First-principles data

the (11-25) twin boundary in WC-type TaN / r2SCAN + Landauer transport (remark: this method missed its lab check on pure metals' clean boundaries; sensitive to the cell, as the crystal has few channels) / specific resistance: 185 fΩ m² / mean electron reflection probability: 82.3 % / Landauer conductance per area: 0.004455 ×10¹⁵ S/m²
reaction Ti(CH3)2Cp2* → Ti(cyclo[CCHCHCHCH])(CH3)2(Cp)* + H* on Si-terminated C54-TiSi2(111) precovered with 7.7 CH3 per nm², cell cross-section 1.82 nm^2 / harmonic transition-state theory on rev-vdW-DF2 (remark: this method missed its lab check on clean surfaces' barriers; the surface itself rearranges; may be too fast, as any rise to the separated fragments isn't counted) / log10 of the forward rate constant in s⁻¹ (200 °C): -14.9 / log10 of the forward rate constant in s⁻¹ (300 °C): -10.1 / log10 of the forward rate constant in s⁻¹ (400 °C): -6.8 / log10 of the reaction probability per collision from the gas (300 °C, if the layer doesn't block it): -22.9